Computed values

When TaSr2NO3 (space group Cmcm) (-3.6% biaxial strain in the (010) plane, other dimensions held) is calculated with DFT (r2SCAN) (remark: doubtful: two programs disagree under PBEsol), the total energy per atom referenced to zero strain is 44.58 meV per atom.

When Cd2Cu2Ba2S5 (space group C2/m) (-2% uniaxial strain along [001]) is calculated with DFT (r2SCAN), the total energy per atom referenced to zero strain is 1.957 meV per atom and the uniaxial stress (+ tensile, − compressive) is -1.404 GPa.

When MgZn2SeTe2 (space group Imm2) (+2.25% shear strain between [100] and [010]) is calculated with DFT (r2SCAN), the total energy per atom referenced to zero strain is 0.589 meV per atom and the τ_shear is 0.299 GPa.

When La4Pd3O8 (space group I4/mmm) (+0.8% biaxial strain in the (001) plane) is calculated with MACE-MPA-0 (machine-learned potential), the total energy per atom referenced to zero strain is 2.141 meV per atom and the mean in-plane normal stress in the tension-positive convention is 2.839 GPa.

We ran DFT (r2SCAN) on AlInPAs (space group Pmm2) (-1.2% biaxial strain in the (010) plane) and found that its total energy per atom referenced to zero strain is 3.238 meV per atom and its mean in-plane normal stress in the tension-positive convention is -1.791 GPa.

When NiNb5 (space group Cmmm) (-1% biaxial strain in the (001) plane) is calculated with MACE-MPA-0 (machine-learned potential), the total energy per atom referenced to zero strain is 2.411 meV per atom and the mean in-plane normal stress in the tension-positive convention is -2.276 GPa.

We ran DFT (PBEsol) on GaB4As3PSb (space group P1) (-0.8% uniaxial strain along [100]) and found that its total energy per atom referenced to zero strain is 0.575 meV per atom and its uniaxial stress (+ tensile, − compressive) is -1.486 GPa.

We ran DFT (LDA) on In3GaAsPSb2 (space group Cm) (-0.5% biaxial strain in the (001) plane) and found that its total energy per atom referenced to zero strain is 0.415 meV per atom and its mean in-plane normal stress in the tension-positive convention is -0.476 GPa.

We ran SevenNet-0 (machine-learned potential) on GaAl2In3Sb6 (space group P31m) (+1.5% biaxial strain in the (0001) plane, other dimensions held) and found that its total energy per atom referenced to zero strain is 4.069 meV per atom and its mean in-plane normal stress in the tension-positive convention is 1.275 GPa.

When GaGeTe (gallium germanium telluride) (space group C2/m) (+2.25% uniaxial strain along [100], other dimensions held) is calculated with rVV10 (remark: doubtful: it relaxed to a cell whose proportions differ from the given one's by over 8%), the total energy per atom referenced to zero strain is 3.513 meV per atom and the uniaxial stress (+ tensile, − compressive) is 1.688 GPa.

We ran DFT (PBEsol) on ZrMo2O8 (zirconium molybdate) (space group Pmn21) (-2% uniaxial strain along [001]) (remark: doubtful: the cell isn't fully relaxed) and found that its total energy per atom referenced to zero strain is 2.171 meV per atom and its uniaxial stress (+ tensile, − compressive) is -1.851 GPa.

We ran r2SCAN+D3(BJ) on trigonal selenium (space group P3121) (-1% biaxial strain in the (0001) plane) and found that its total energy per atom referenced to zero strain is 0.464 meV per atom and its mean in-plane normal stress in the tension-positive convention is -0.207 GPa.

When ordered Sn0.25Ge0.625Si0.125 (space group P3m1) (+3% uniaxial strain along [0001], other dimensions held) is calculated with DFT (PBEsol), the total energy per atom referenced to zero strain is 9.074 meV per atom and the uniaxial stress (+ tensile, − compressive) is 3.619 GPa.

When cubic magnesium peroxide (-4.5% biaxial strain in the (001) plane) is calculated with SevenNet-0 (machine-learned potential), the total energy per atom referenced to zero strain is 27.77 meV per atom and the mean in-plane normal stress in the tension-positive convention is -10.72 GPa.

When ZrSrN2 (space group R-3m) (+1.2% biaxial strain in the (0001) plane) is calculated with MACE-MPA-0 (machine-learned potential), the total energy per atom referenced to zero strain is 4.545 meV per atom and the mean in-plane normal stress in the tension-positive convention is 4.021 GPa.

When ordered Mg0.8Zn0.2Se (space group R3m) (+3% uniaxial strain along [1-100]) is calculated with DFT (PBEsol), the total energy per atom referenced to zero strain is 3.451 meV per atom and the uniaxial stress (+ tensile, − compressive) is 1.489 GPa.

When Mg4CuGa (space group I422) (+1.5% biaxial strain in the (100) plane) is calculated with PET-MAD-S 1.6 (machine-learned potential), the total energy per atom referenced to zero strain is 1.850 meV per atom and the mean in-plane normal stress in the tension-positive convention is 1.010 GPa.

We ran DFT (PBEsol) on In2Mg2O5 (space group R3m) (+1.5% uniaxial strain along [0001]) and found that its total energy per atom referenced to zero strain is 1.454 meV per atom and its uniaxial stress (+ tensile, − compressive) is 2.408 GPa.

When wurtzite zinc sulfide (space group P63mc) (+6.75% shear strain between [1-100] and [0001]) is calculated with DFT (LDA), the total energy per atom referenced to zero strain is 7.995 meV per atom and the τ_shear is 2.019 GPa.

We ran N12 on Hg4MgSTe4 (space group Imm2) (-3% uniaxial strain along [001], other dimensions held) and found that its total energy per atom referenced to zero strain is 4.711 meV per atom and its uniaxial stress (+ tensile, − compressive) is -1.452 GPa.

When ZnTe (zinc telluride) (space group F-43m) (-2.4% uniaxial strain along [110]) is calculated with CHGNet 0.3.0+D3(BJ) (machine-learned potential), the total energy per atom referenced to zero strain is 0.693 meV per atom and the uniaxial stress (+ tensile, − compressive) is -0.379 GPa.

When AlBAs2 (space group P-4m2) (+1.5% biaxial strain in the (001) plane) is calculated with r2SCAN+D3(BJ), the total energy per atom referenced to zero strain is 4.460 meV per atom and the mean in-plane normal stress in the tension-positive convention is 2.643 GPa.

When SiSn (space group P63mc) (-1.5% biaxial strain in the (0001) plane, other dimensions held) is calculated with DFT (PBEsol), the total energy per atom referenced to zero strain is 6.194 meV per atom and the mean in-plane normal stress in the tension-positive convention is -2.542 GPa.

When SrBa2Cl6 (space group P-62m) (+1.5% shear strain between [1-100] and [0001]) is calculated with r2SCAN+D3(BJ)-ATM, the total energy per atom referenced to zero strain is 0.419 meV per atom and the τ_shear is 0.325 GPa.